Relaxed structures from a DFT study of As on Ga's site near the interface of Al2O3 on As-terminated GaAs(001)

They can include metastable forms and reference structures, such as a clean host or a free molecule. Learned potentials proposed many of the starting structures, and made any amorphous part.

A periodic cell (Al56As57Ga47H4O78), relaxed in r2SCAN:
242
Lattice="11.3358 0 0 0 11.3358 0 -0.0883 -0.3394 31.3893" pbc="T T T"
As 9.633 3.469 0.049
As 3.645 3.542 0.254
As 1.146 6.539 0.253
As 7.547 7.311 0.307
As 0.879 0.411 0.38
H 0.06 5.503 0.491
As 10.334 10.032 0.554
As 4.862 10.168 0.739
As 6.574 0.605 0.921
Ga 8.59 5.287 1.392
Ga 11.165 2.526 1.635
Ga 5.396 2.715 1.734
Ga 2.7 5.266 1.693
Ga 0.082 8.089 1.795
Ga 5.908 8.19 1.872
Ga 2.764 11.039 1.887
Ga 8.584 10.949 2.08
As 7.085 3.991 3.016
As 4.237 6.743 3.037
As 9.904 6.67 3.081
As 1.318 3.852 3.169
As 4.114 1.229 3.252
As 9.942 1.167 3.308
As 1.466 9.5 3.268
As 7.154 9.541 3.45
Ga 5.602 5.309 4.497
Ga 8.412 2.578 4.596
Ga 11.287 5.301 4.583
Ga 2.853 8.023 4.627
Ga 5.585 11.104 4.606
Ga 2.716 2.563 4.71
Ga 8.62 8.02 4.655
Ga 0.009 10.977 4.653
As 7.052 1.121 6.039
As 9.844 3.943 6.05
As 4.205 3.973 6.042
As 7.093 6.637 6.005
As 1.407 6.661 6.048
As 4.163 9.624 6
As 1.383 1.055 6.1
As 9.937 9.552 6.065
As 6.414 8.912 6.703
Ga 5.629 2.539 7.437
Ga 0.027 8.139 7.448
Ga 11.289 2.51 7.467
Ga 8.527 11.042 7.475
Ga 8.458 5.285 7.561
Ga 2.878 5.394 7.582
Ga 2.776 10.985 7.564
As 4.356 6.913 8.762
As 4.228 1.111 8.878
As 9.908 1.107 8.915
As 1.389 3.907 8.875
As 6.997 3.905 8.934
As 9.913 6.741 8.873
As 1.392 9.511 8.93
As 7.098 9.621 8.95
Ga 5.527 5.402 10.25
Ga 2.783 2.492 10.318
Ga 8.435 2.488 10.323
Ga 11.292 5.295 10.305
Ga 2.849 8.045 10.283
Ga 8.478 8.08 10.333
Ga 11.29 10.94 10.303
Ga 5.585 11.026 10.335
As 1.376 1.021 11.69
As 4.213 3.939 11.706
As 9.819 3.938 11.725
As 1.368 6.696 11.726
As 7.034 6.696 11.736
As 9.841 9.549 11.736
As 4.188 9.572 11.698
As 7.066 1.052 11.756
Ga 11.232 2.438 13.017
Ga 5.662 2.561 13.105
Ga 11.242 8.069 13.115
Ga 5.666 8.211 13.079
Ga 2.777 5.295 13.168
Ga 2.813 10.986 13.152
Ga 8.467 10.963 13.223
Ga 8.42 5.318 13.251
As 1.336 3.754 14.444
As 9.931 1.079 14.545
As 4.24 1.177 14.487
As 4.268 6.801 14.501
As 1.355 9.48 14.469
As 7.014 9.528 14.624
As 7.013 3.874 14.692
As 9.883 6.716 14.672
Ga 11.206 5.023 15.911
Ga 2.809 8.163 15.924
Ga 0.09 10.965 15.908
Ga 5.639 11.122 15.91
Ga 2.778 2.482 15.994
Ga 5.464 5.301 16.026
Ga 8.515 2.419 16.087
Ga 8.519 8.212 16.126
As 1.898 6.05 17.019
As 9.557 10.137 17.148
As 3.683 10.186 17.158
As 1.833 0.6 17.402
As 3.681 4.33 17.443
As 7.024 1.008 17.55
As 10.108 3.577 17.508
As 7.034 6.679 17.504
H 5.927 2.094 17.73
H 1.409 6.275 18.437
Al 8.691 5.209 18.587
Al 10.039 9.839 19.41
Al 4.242 10.259 19.501
O 9.737 6.113 19.682
Al 6.399 7.392 19.722
O 10.906 8.328 19.956
O 5.073 8.733 20.02
O 5.305 0.287 20.093
O 8.412 10.134 20.122
O 8.18 4.345 20.157
O 2.242 7.497 20.229
O 2.577 10.312 20.18
Al 7.269 0.129 20.273
O 2.726 1.989 20.259
Al 1.478 0.571 20.398
O 5.477 3.247 20.418
Al 1.196 9.074 20.392
O 0.062 10.653 20.411
O 5.132 6.256 20.45
O 8.255 1.605 20.557
Al 4.441 1.794 20.57
O 0.259 1.964 20.601
O 0.356 4.632 20.615
Al 3.947 7.551 20.704
Al 7.243 3.07 20.811
O 2.844 4.685 20.802
Al 1.549 5.914 20.771
O 7.751 7.746 20.788
Al 1.535 3.269 20.931
Al 9.889 4.759 20.916
Al 9.598 7.421 20.911
Al 4.594 4.697 21.129
Al 9.984 1.663 21.278
Al 7.879 9.243 21.852
O 9.697 3.272 22.063
O 9.612 8.905 22.147
O 7.205 10.924 22.112
O 9.745 6.058 22.165
O 1.069 9.056 22.168
O 1.772 0.618 22.277
O 4.399 1.699 22.342
O 3.772 7.715 22.44
Al 10.94 10.128 22.38
O 10.144 0.408 22.494
O 1.331 6.369 22.497
O 7.01 2.909 22.59
O 4.85 4.533 22.847
O 1.486 3.443 22.879
Al 3.404 0.388 23.014
Al 2.078 7.912 23.014
O 4.147 10.242 22.956
O 6.69 8.525 23.161
Al 4.948 8.808 23.262
Al 5.449 2.606 23.441
Al 8.572 3.065 23.413
Al 1.348 1.799 23.562
Al 7.516 0.228 23.742
Al 1.318 5.059 23.688
Al 9.543 5.939 23.887
O 8.639 1.553 24.231
O 11.213 10.339 24.186
O 6.016 0.94 24.362
O 8.501 4.514 24.364
Al 10.05 0.414 24.527
O 2.744 1.131 24.492
O 8.759 7.393 24.454
O -0.032 1.808 24.603
Al 4.607 5.062 24.581
O 11.107 5.37 24.636
O 2.764 5.609 24.581
O 8.661 10.418 24.556
O 2.067 8.484 24.671
Al 6.749 7.667 24.813
O 4.953 3.323 24.943
O 4.936 8.238 24.934
O 6.294 5.934 25.016
Al 9.123 8.892 25.333
Al 0.787 9.524 25.395
Al 7.51 4.896 25.833
Al 3.497 9.002 25.8
Al 5.62 0.366 25.996
O 4.257 10.595 25.951
Al 2.862 0.548 26.181
O 7.578 8.523 26.26
O 10.735 8.753 26.285
Al -0.012 1.992 26.382
Al 2.738 6.036 26.372
O 1.914 10.353 26.396
O 10.31 0.522 26.501
O 4.157 5.045 26.48
Al 10.83 5.122 26.464
O 9.004 5.626 26.607
Al 4.737 3.389 26.719
O 4.467 1.518 26.833
O 1.713 1.877 26.815
O 6.997 0.059 26.929
O 10.625 3.473 26.959
O 6.565 3.834 26.954
O 1.139 5.62 26.955
O 3.176 7.686 26.962
Al 7.717 8.406 27.986
Al 11.123 8.691 28.102
Al 10.337 0.324 28.272
O 3.768 3.158 28.415
Al 8.845 5.661 28.387
O 7.43 6.74 28.487
Al 6.95 0.139 28.646
Al 1.731 2.366 28.561
O 9.414 8.607 28.615
Al 4.452 1.401 28.742
O 11.21 1.779 28.729
Al 6.824 3.574 28.728
O 10.558 5.518 28.683
O 1.049 7.627 28.676
O 0.2 10.347 28.662
Al 2.969 7.715 28.755
O 8.494 4.024 28.873
Al 1.054 5.745 28.893
O 5.148 -0.235 28.994
O 6.245 1.934 28.987
O 8.811 0.018 29.113
O 2.668 0.895 29.063
Al 10.551 3.545 29.07
O 1.076 3.903 29.141
O 2.92 5.904 29.057
O 7.116 9.538 29.224
O 4.85 7.795 29.291
O 5.673 4.864 29.386
O 2.951 9.435 29.373
Al 3.913 4.499 29.618
Al 1.757 10.75 29.552
Al 6.115 6.572 29.737
Al 4.765 9.552 29.738
Al 8.809 9.731 29.956
H 6.868 0.42 30.853

A periodic cell (Al56As57Ga47H4O78), relaxed in r2SCAN:
242
Lattice="11.3358 0 0 0 11.3358 0 -0.0883 -0.3394 31.3893" pbc="T T T"
As 9.627 3.46 0.048
As 3.616 3.52 0.265
As 1.111 6.523 0.268
As 7.531 7.293 0.315
As 0.866 0.4 0.376
H 0.051 5.459 0.5
As 10.308 10.025 0.546
As 4.842 10.132 0.737
As 6.551 0.566 0.915
Ga 8.565 5.265 1.397
Ga 11.156 2.515 1.635
Ga 5.36 2.645 1.736
Ga 2.695 5.268 1.696
Ga -0.002 8.058 1.793
Ga 5.883 8.158 1.876
Ga 2.741 11.005 1.889
Ga 8.571 10.941 2.085
As 7.074 3.911 2.971
As 4.23 6.725 3.057
As 9.822 6.669 3.132
As 1.311 3.846 3.165
As 1.386 9.482 3.227
As 4.115 1.147 3.295
As 9.935 1.158 3.311
As 7.135 9.528 3.446
Ga 5.66 5.254 4.456
Ga 8.403 2.555 4.6
Ga 11.26 5.29 4.573
Ga 2.804 8.069 4.586
Ga 2.707 2.534 4.695
Ga 8.577 8.093 4.725
Ga -0.013 10.964 4.659
Ga 5.654 11.063 4.673
As 4.218 3.936 6.013
As 9.844 3.927 6.047
As 7.105 6.595 5.995
As 1.376 6.672 6.019
As 4.138 9.632 5.993
As 1.375 1.048 6.097
As 7.076 1.107 6.077
As 9.924 9.572 6.107
As 4.883 7.388 6.684
Ga 5.613 2.512 7.442
Ga 11.237 2.451 7.465
Ga 2.745 5.253 7.499
Ga 0.004 8.118 7.452
Ga 8.499 5.296 7.564
Ga 8.406 10.92 7.559
Ga 2.802 11.024 7.563
As 6.903 9.43 8.746
As 9.858 1.047 8.9
As 4.27 1.093 8.915
As 1.329 3.844 8.896
As 7.045 3.878 8.904
As 4.177 6.703 8.935
As 9.896 6.778 8.907
As 1.379 9.55 8.893
Ga 8.426 8.263 10.239
Ga 5.772 10.971 10.245
Ga 2.814 2.485 10.316
Ga 8.47 2.476 10.332
Ga 5.714 5.348 10.329
Ga 11.287 5.323 10.301
Ga 11.289 10.963 10.309
Ga 2.811 8.223 10.352
As 1.395 1.034 11.69
As 4.233 3.963 11.697
As 9.84 3.952 11.726
As 1.402 6.714 11.709
As 7.119 6.775 11.73
As 4.273 9.646 11.691
As 9.864 9.562 11.738
As 7.086 1.068 11.763
Ga 11.255 2.454 13.018
Ga 5.693 2.575 13.102
Ga 11.265 8.094 13.107
Ga 5.683 8.221 13.077
Ga 2.845 11.01 13.147
Ga 2.811 5.326 13.17
Ga 8.451 5.345 13.248
Ga 8.501 10.988 13.217
As 1.363 3.778 14.435
As 9.957 1.099 14.55
As 4.264 1.203 14.487
As 4.294 6.823 14.507
As 1.386 9.498 14.46
As 7.039 9.548 14.614
As 7.036 3.901 14.685
As 9.916 6.736 14.67
Ga 11.232 5.043 15.908
Ga 2.832 8.186 15.925
Ga 0.117 10.981 15.903
Ga 5.666 11.142 15.903
Ga 2.801 2.505 15.992
Ga 5.49 5.318 16.028
Ga 8.537 2.441 16.083
Ga 8.539 8.234 16.12
As 1.921 6.071 17.016
As 9.583 10.152 17.144
As 3.708 10.208 17.154
As 1.855 0.619 17.396
As 3.702 4.351 17.443
As 7.043 1.03 17.547
As 10.131 3.596 17.503
As 7.054 6.696 17.503
H 5.944 2.114 17.723
H 1.429 6.295 18.433
Al 8.703 5.217 18.586
Al 10.044 9.844 19.41
Al 4.248 10.264 19.5
O 9.743 6.119 19.687
Al 6.404 7.398 19.722
O 10.908 8.333 19.959
O 5.075 8.736 20.02
O 5.313 0.292 20.092
O 8.415 10.136 20.12
O 8.188 4.345 20.15
O 2.244 7.5 20.232
O 2.58 10.315 20.175
Al 7.273 0.132 20.276
O 2.73 1.994 20.26
Al 1.482 0.575 20.399
O 5.48 3.251 20.418
Al 1.199 9.078 20.391
O 0.066 10.658 20.411
O 5.136 6.26 20.451
O 8.259 1.607 20.56
Al 4.445 1.798 20.57
O 0.261 1.967 20.601
O 0.359 4.635 20.617
Al 3.95 7.555 20.705
Al 7.247 3.073 20.809
O 2.846 4.689 20.803
Al 1.551 5.917 20.773
O 7.753 7.748 20.792
Al 1.537 3.272 20.932
Al 9.891 4.762 20.918
Al 9.601 7.425 20.916
Al 4.596 4.701 21.129
Al 9.987 1.666 21.28
Al 7.88 9.244 21.856
O 9.699 3.274 22.065
O 9.614 8.908 22.15
O 7.208 10.925 22.113
O 9.744 6.059 22.169
O 1.073 9.06 22.168
O 1.774 0.62 22.276
O 4.399 1.702 22.342
O 3.772 7.716 22.441
Al 10.943 10.13 22.381
O 10.147 0.41 22.495
O 1.33 6.372 22.499
O 7.011 2.912 22.589
O 4.85 4.533 22.848
O 1.486 3.445 22.88
Al 3.405 0.39 23.014
Al 2.077 7.914 23.015
O 4.149 10.244 22.951
O 6.689 8.527 23.165
Al 4.947 8.81 23.264
Al 5.448 2.611 23.439
Al 8.571 3.065 23.414
Al 1.347 1.8 23.562
Al 7.514 0.228 23.745
Al 1.314 5.06 23.689
Al 9.539 5.938 23.891
O 8.638 1.552 24.23
O 11.214 10.34 24.186
O 6.014 0.941 24.361
O 8.497 4.513 24.366
Al 10.05 0.414 24.526
O 2.742 1.13 24.493
O 8.754 7.391 24.455
O -0.033 1.809 24.602
Al 4.604 5.061 24.583
O 11.104 5.37 24.639
O 2.761 5.607 24.581
O 8.659 10.417 24.556
O 2.064 8.484 24.672
Al 6.745 7.664 24.814
O 4.95 3.322 24.944
O 4.931 8.236 24.935
O 6.289 5.932 25.019
Al 9.118 8.891 25.335
Al 0.783 9.523 25.397
Al 7.504 4.893 25.836
Al 3.492 8.998 25.804
O 4.251 10.593 25.948
Al 5.613 0.365 25.992
Al 2.856 0.546 26.181
O 7.572 8.52 26.26
O 10.73 8.75 26.285
Al -0.016 1.991 26.381
Al 2.731 6.031 26.371
O 1.91 10.351 26.4
O 10.307 0.519 26.497
O 4.149 5.041 26.483
Al 10.825 5.119 26.469
O 8.997 5.623 26.609
Al 4.73 3.386 26.72
O 4.461 1.516 26.833
O 1.709 1.875 26.815
O 6.989 0.057 26.926
O 10.618 3.469 26.959
O 6.558 3.832 26.958
O 1.134 5.615 26.96
O 3.168 7.68 26.964
Al 7.709 8.397 27.986
Al 11.116 8.683 28.102
Al 10.331 0.319 28.267
O 3.758 3.151 28.419
Al 8.838 5.654 28.389
O 7.42 6.731 28.49
Al 6.941 0.136 28.642
Al 1.726 2.361 28.562
O 9.405 8.6 28.613
Al 4.444 1.395 28.741
O 11.205 1.773 28.727
Al 6.815 3.568 28.731
O 10.55 5.511 28.681
O 1.04 7.62 28.68
O 0.191 10.34 28.66
Al 2.961 7.706 28.757
O 8.485 4.018 28.876
Al 1.045 5.739 28.901
O 5.14 -0.242 28.993
O 6.237 1.927 28.988
O 8.802 0.016 29.104
O 2.66 0.887 29.062
Al 10.546 3.537 29.072
O 1.068 3.896 29.143
O 2.91 5.897 29.074
O 7.107 9.532 29.22
O 4.844 7.787 29.285
O 5.661 4.854 29.393
O 2.943 9.427 29.37
Al 1.749 10.743 29.549
Al 3.902 4.486 29.629
Al 6.104 6.564 29.739
Al 4.758 9.543 29.734
Al 8.799 9.733 29.947
H 6.848 0.386 30.849

A periodic cell (Al56As57Ga47H4O78), relaxed in r2SCAN:
242
Lattice="11.3358 0 0 0 11.3358 0 -0.0883 -0.3394 31.3893" pbc="T T T"
As 9.643 3.459 0.033
As 3.651 3.506 0.263
As 1.142 6.521 0.265
As 7.551 7.302 0.304
As 0.887 0.39 0.377
H 0.079 5.465 0.513
As 10.343 10.007 0.549
As 4.865 10.142 0.73
As 6.576 0.571 0.916
Ga 8.599 5.271 1.389
Ga 11.178 2.51 1.613
Ga 2.731 5.262 1.685
Ga 5.401 2.666 1.754
Ga 0.054 8.055 1.814
Ga 5.905 8.174 1.875
Ga 2.774 11.008 1.881
Ga 8.589 10.917 2.074
As 7.093 3.963 2.984
As 4.284 6.695 3.047
As 1.336 3.842 3.14
As 9.847 6.672 3.11
As 4.137 1.15 3.291
As 9.949 1.147 3.278
As 1.468 9.475 3.257
As 7.179 9.505 3.452
Ga 11.272 5.279 4.537
Ga 5.778 5.369 4.537
Ga 8.432 2.574 4.553
Ga 2.88 7.998 4.586
Ga 0 10.957 4.627
Ga 5.67 11.036 4.639
Ga 2.726 2.548 4.679
Ga 8.494 7.932 4.758
As 7.049 1.151 6.022
As 9.843 3.941 6.017
As 4.254 3.964 5.962
As 1.368 6.691 5.994
As 9.919 9.519 6.016
As 4.149 9.618 5.98
As 1.326 1.1 6.061
As 6.888 6.809 6.153
Ga 5.603 2.549 7.443
Ga 11.234 2.514 7.443
Ga 2.799 5.304 7.389
Ga 8.384 5.365 7.361
Ga 8.496 11.009 7.357
Ga -0.005 8.146 7.451
Ga 2.74 11.041 7.466
As 4.854 8.966 8.237
As 9.876 6.713 8.816
As 4.227 1.103 8.864
As 9.854 1.066 8.879
As 1.374 3.909 8.857
As 7.063 3.913 8.857
As 4.171 6.708 8.921
As 1.381 9.549 8.887
As 7.118 9.634 8.905
Ga 2.796 2.502 10.282
Ga 8.445 2.5 10.293
Ga 5.7 5.333 10.293
Ga 11.27 5.319 10.263
Ga 8.503 8.095 10.283
Ga 11.277 10.958 10.276
Ga 5.683 11.089 10.34
Ga 2.744 8.136 10.379
As 1.374 1.044 11.661
As 4.208 3.973 11.681
As 9.828 3.95 11.702
As 1.314 6.699 11.747
As 7.07 6.751 11.741
As 4.224 9.625 11.69
As 9.833 9.572 11.718
As 7.084 1.129 11.792
Ga 11.238 2.455 13.002
Ga 5.66 2.612 13.117
Ga 11.213 8.103 13.127
Ga 5.66 8.239 13.085
Ga 2.815 11.021 13.135
Ga 2.777 5.324 13.164
Ga 8.438 5.334 13.241
Ga 8.473 10.993 13.218
As 1.341 3.773 14.432
As 9.942 1.1 14.539
As 4.237 1.21 14.479
As 4.271 6.824 14.497
As 1.359 9.509 14.452
As 7.02 9.555 14.62
As 7.017 3.914 14.694
As 9.876 6.739 14.678
Ga 11.212 5.045 15.901
Ga 2.81 8.194 15.912
Ga 0.099 10.988 15.905
Ga 5.643 11.154 15.9
Ga 2.778 2.507 15.993
Ga 5.47 5.331 16.033
Ga 8.518 2.44 16.077
Ga 8.515 8.236 16.134
As 1.897 6.082 17.005
As 9.569 10.154 17.149
As 3.691 10.211 17.151
As 1.838 0.621 17.399
As 3.677 4.361 17.439
As 7.025 1.036 17.54
As 10.116 3.594 17.495
As 7.04 6.695 17.511
H 5.929 2.125 17.713
H 1.407 6.319 18.419
Al 8.695 5.213 18.59
Al 10.037 9.842 19.415
Al 4.242 10.26 19.501
O 9.739 6.113 19.689
Al 6.397 7.396 19.73
O 10.902 8.329 19.956
O 5.068 8.732 20.018
O 5.311 0.287 20.094
O 8.406 10.132 20.12
O 8.185 4.34 20.153
O 2.238 7.491 20.233
O 2.575 10.31 20.174
Al 7.268 0.126 20.293
O 2.728 1.986 20.264
Al 1.478 0.57 20.408
O 5.479 3.247 20.42
Al 1.192 9.072 20.393
O 0.062 10.653 20.412
O 5.131 6.256 20.454
O 8.256 1.601 20.56
Al 4.444 1.793 20.575
O 0.259 1.962 20.604
O 0.357 4.629 20.619
Al 3.944 7.55 20.707
Al 7.245 3.068 20.814
O 2.845 4.682 20.809
Al 1.55 5.909 20.784
O 7.75 7.743 20.796
Al 1.536 3.266 20.939
Al 9.89 4.758 20.922
Al 9.598 7.42 20.919
Al 4.596 4.697 21.135
Al 9.986 1.66 21.284
Al 7.877 9.237 21.864
O 9.697 3.269 22.066
O 9.612 8.904 22.149
O 7.209 10.92 22.12
O 9.745 6.055 22.172
O 1.069 9.052 22.169
O 1.774 0.616 22.281
O 4.401 1.696 22.345
O 3.769 7.713 22.443
Al 10.941 10.126 22.388
O 10.147 0.405 22.498
O 1.329 6.365 22.506
O 7.013 2.904 22.593
O 1.485 3.439 22.885
O 4.855 4.532 22.851
O 4.154 10.241 22.941
Al 3.407 0.385 23.018
Al 2.075 7.909 23.02
O 6.687 8.521 23.166
Al 4.945 8.805 23.267
Al 5.452 2.6 23.447
Al 8.573 3.061 23.419
Al 1.349 1.795 23.573
Al 1.316 5.055 23.7
Al 7.519 0.223 23.753
Al 9.543 5.934 23.897
O 8.642 1.548 24.236
O 11.216 10.335 24.191
O 6.019 0.936 24.366
O 8.498 4.51 24.367
Al 10.053 0.41 24.54
O 2.748 1.124 24.496
O 8.758 7.39 24.455
O -0.029 1.802 24.614
Al 4.609 5.056 24.586
O 11.107 5.366 24.646
O 2.766 5.603 24.585
O 8.664 10.412 24.56
O 2.066 8.481 24.675
Al 6.746 7.662 24.818
O 4.951 3.317 24.946
O 4.932 8.233 24.937
O 6.293 5.93 25.02
Al 9.123 8.885 25.341
Al 0.786 9.519 25.403
Al 7.509 4.891 25.839
Al 3.494 8.998 25.81
O 4.261 10.59 25.948
Al 5.623 0.361 26.001
Al 2.866 0.544 26.186
O 7.575 8.518 26.262
O 10.735 8.744 26.29
Al -0.01 1.982 26.399
Al 2.74 6.027 26.377
O 1.921 10.345 26.4
O 10.31 0.508 26.503
O 4.159 5.038 26.484
Al 10.831 5.118 26.481
O 9.001 5.622 26.607
Al 4.737 3.382 26.723
O 4.471 1.512 26.837
O 1.72 1.873 26.813
O 7.003 0.054 26.93
O 10.621 3.465 26.963
O 6.564 3.826 26.957
O 1.146 5.608 26.96
O 3.176 7.676 26.966
Al 7.714 8.394 27.988
Al 11.122 8.674 28.11
Al 10.338 0.305 28.275
O 3.763 3.148 28.418
Al 8.844 5.655 28.389
O 7.424 6.728 28.483
Al 6.953 0.13 28.648
Al 1.743 2.36 28.56
O 9.41 8.591 28.617
Al 4.455 1.392 28.747
O 11.216 1.764 28.712
Al 6.825 3.565 28.732
O 10.561 5.512 28.665
O 1.051 7.615 28.682
O 0.203 10.332 28.661
Al 2.973 7.701 28.76
O 8.493 4.019 28.872
Al 1.057 5.734 28.904
O 5.151 -0.245 28.989
O 6.247 1.925 28.988
O 8.813 0 29.116
O 2.671 0.882 29.059
Al 10.554 3.53 29.065
O 1.076 3.891 29.14
O 2.923 5.89 29.071
O 7.111 9.526 29.224
O 4.852 7.782 29.285
O 5.672 4.851 29.391
O 2.956 9.423 29.368
Al 3.915 4.482 29.632
Al 1.762 10.737 29.55
Al 6.114 6.561 29.739
Al 4.773 9.539 29.731
Al 8.804 9.711 29.963
H 6.859 0.408 30.847

A periodic cell (Al56As57Ga47H4O78), relaxed in r2SCAN:
242
Lattice="11.3358 0 0 0 11.3358 0 -0.0883 -0.3394 31.3893" pbc="T T T"
As 9.614 3.48 0.045
As 3.628 3.549 0.264
As 1.103 6.542 0.263
As 7.536 7.321 0.305
As 0.855 0.413 0.37
H 0.042 5.482 0.506
As 10.313 10.03 0.552
As 4.843 10.16 0.739
As 6.551 0.597 0.915
Ga 8.566 5.296 1.394
Ga 11.152 2.531 1.621
Ga 2.697 5.298 1.687
Ga 5.365 2.687 1.753
Ga 0.03 8.082 1.816
Ga 5.895 8.184 1.881
Ga 2.736 11.035 1.884
Ga 8.557 10.944 2.076
As 7.062 3.99 3.005
As 4.198 6.788 3.049
As 1.308 3.872 3.142
As 9.826 6.689 3.128
As 1.434 9.495 3.25
As 4.11 1.179 3.273
As 9.92 1.17 3.282
As 7.109 9.569 3.458
Ga 5.575 5.327 4.456
Ga 8.399 2.573 4.572
Ga 11.277 5.313 4.558
Ga 0.002 10.99 4.615
Ga 2.692 2.548 4.665
Ga 8.551 8.105 4.696
Ga 2.924 8.194 4.674
Ga 5.493 10.998 4.705
As 7.021 1.112 5.99
As 4.229 3.93 5.992
As 9.9 3.883 6.013
As 7.088 6.611 5.982
As 1.408 6.72 5.968
As 1.385 1.046 6.07
As 9.962 9.55 6.057
As 4.366 9.443 6.172
Ga 5.637 2.508 7.443
Ga 11.294 2.451 7.447
Ga 2.788 5.308 7.392
Ga 2.866 10.916 7.366
Ga 8.486 11.016 7.361
Ga 8.516 5.241 7.466
Ga 0.037 8.112 7.455
As 6.418 7.374 8.228
As 4.203 1.077 8.827
As 9.871 1.047 8.882
As 1.389 3.889 8.86
As 7.042 3.886 8.895
As 4.163 6.701 8.923
As 9.907 6.735 8.857
As 1.409 9.571 8.85
As 7.109 9.638 8.901
Ga 2.807 2.468 10.28
Ga 8.459 2.469 10.301
Ga 11.302 5.305 10.273
Ga 2.786 8.21 10.324
Ga 8.537 8.166 10.331
Ga -0.029 10.942 10.273
Ga 5.607 11.048 10.284
Ga 5.628 5.287 10.351
As 1.39 1.023 11.668
As 7.092 1.039 11.742
As 4.218 3.88 11.735
As 9.845 3.932 11.702
As 1.405 6.69 11.7
As 7.093 6.725 11.733
As 4.248 9.6 11.702
As 9.918 9.558 11.766
Ga 11.253 2.437 13.005
Ga 5.699 2.528 13.119
Ga 11.292 8.062 13.126
Ga 5.696 8.197 13.086
Ga 2.831 10.998 13.141
Ga 2.806 5.292 13.167
Ga 8.457 5.315 13.243
Ga 8.501 10.962 13.218
As 1.354 3.755 14.436
As 9.955 1.084 14.542
As 4.263 1.164 14.493
As 4.292 6.798 14.5
As 1.396 9.478 14.47
As 7.042 9.528 14.62
As 7.043 3.873 14.684
As 9.917 6.71 14.669
Ga 11.23 5.018 15.914
Ga 2.841 8.163 15.931
Ga 0.114 10.962 15.902
Ga 5.663 11.113 15.915
Ga 2.801 2.482 15.986
Ga 5.493 5.296 16.022
Ga 8.539 2.42 16.087
Ga 8.544 8.21 16.124
As 1.925 6.048 17.014
As 9.581 10.134 17.143
As 3.707 10.184 17.166
As 1.854 0.6 17.393
As 3.707 4.326 17.436
As 7.042 1.012 17.545
As 10.126 3.579 17.512
As 7.05 6.681 17.503
H 5.944 2.098 17.715
H 1.442 6.276 18.433
Al 8.701 5.208 18.591
Al 10.041 9.841 19.414
Al 4.246 10.261 19.512
O 9.741 6.114 19.688
Al 6.4 7.393 19.724
O 10.906 8.33 19.959
O 5.075 8.733 20.025
O 5.311 0.292 20.095
O 8.412 10.136 20.119
O 8.184 4.343 20.155
O 2.241 7.497 20.232
O 2.577 10.314 20.181
Al 7.271 0.129 20.285
O 2.726 1.989 20.262
Al 1.479 0.572 20.411
O 5.478 3.249 20.419
O 5.132 6.257 20.449
Al 1.195 9.076 20.395
O 0.064 10.655 20.41
O 8.256 1.606 20.559
Al 4.442 1.796 20.574
O 0.259 1.965 20.604
O 0.356 4.633 20.619
Al 3.947 7.552 20.708
Al 7.243 3.072 20.814
O 2.844 4.686 20.802
Al 1.549 5.914 20.779
O 7.752 7.746 20.79
Al 1.534 3.27 20.937
Al 9.89 4.76 20.924
Al 9.599 7.422 20.917
Al 4.594 4.699 21.131
Al 9.984 1.664 21.283
Al 7.876 9.241 21.859
O 9.696 3.273 22.067
O 9.611 8.907 22.148
O 7.207 10.924 22.115
O 9.742 6.059 22.171
O 1.068 9.057 22.171
O 1.772 0.621 22.282
O 4.397 1.704 22.345
O 3.768 7.716 22.443
Al 10.938 10.128 22.387
O 10.144 0.408 22.495
O 1.327 6.37 22.501
O 7.009 2.911 22.592
O 4.849 4.536 22.849
O 1.483 3.446 22.884
O 4.15 10.247 22.939
Al 3.404 0.392 23.02
Al 2.074 7.912 23.02
O 6.684 8.526 23.161
Al 4.943 8.812 23.264
Al 5.447 2.61 23.445
Al 8.57 3.066 23.417
Al 1.345 1.802 23.57
Al 7.513 0.228 23.748
Al 1.31 5.062 23.697
Al 9.537 5.94 23.896
O 8.637 1.552 24.232
O 11.212 10.341 24.19
O 6.013 0.943 24.363
O 8.493 4.516 24.365
Al 10.048 0.415 24.535
O 2.742 1.134 24.496
O 8.751 7.397 24.453
O -0.036 1.81 24.608
Al 4.602 5.064 24.584
O 11.101 5.376 24.644
O 2.76 5.614 24.582
O 8.658 10.418 24.557
O 2.063 8.488 24.674
Al 6.742 7.669 24.815
O 4.946 3.325 24.945
O 4.93 8.243 24.935
O 6.286 5.937 25.016
Al 9.117 8.892 25.338
Al 0.782 9.525 25.401
Al 7.501 4.897 25.835
Al 3.491 9.006 25.807
O 4.252 10.6 25.946
Al 5.613 0.372 25.998
Al 2.856 0.553 26.186
O 7.569 8.526 26.259
O 10.728 8.752 26.287
Al -0.02 1.995 26.39
Al 2.733 6.039 26.374
O 1.912 10.355 26.399
O 10.302 0.521 26.5
O 4.152 5.048 26.482
Al 10.822 5.131 26.48
O 8.99 5.633 26.603
Al 4.728 3.393 26.723
O 4.459 1.522 26.836
O 1.707 1.882 26.816
O 6.991 0.064 26.93
O 10.611 3.477 26.956
O 6.556 3.836 26.956
O 1.138 5.619 26.958
O 3.17 7.688 26.965
Al 7.704 8.41 27.986
Al 11.112 8.69 28.106
Al 10.326 0.322 28.272
O 3.756 3.162 28.418
Al 8.832 5.67 28.383
O 7.414 6.744 28.484
Al 6.94 0.142 28.648
Al 1.724 2.372 28.563
O 9.401 8.608 28.613
Al 4.442 1.405 28.746
O 11.198 1.782 28.718
Al 6.815 3.578 28.731
O 10.549 5.526 28.658
O 1.041 7.629 28.677
O 0.19 10.347 28.658
Al 2.961 7.717 28.759
O 8.486 4.031 28.869
Al 1.045 5.748 28.901
O 5.137 -0.232 28.991
O 6.235 1.938 28.987
O 8.8 0.02 29.112
O 2.658 0.899 29.064
Al 10.536 3.546 29.065
O 1.059 3.905 29.142
O 2.91 5.906 29.071
O 7.103 9.541 29.223
O 4.84 7.798 29.289
O 5.664 4.867 29.388
O 2.939 9.438 29.372
Al 3.906 4.5 29.628
Al 1.745 10.753 29.553
Al 6.103 6.577 29.738
Al 4.754 9.556 29.74
Al 8.795 9.732 29.957
H 6.842 0.421 30.847
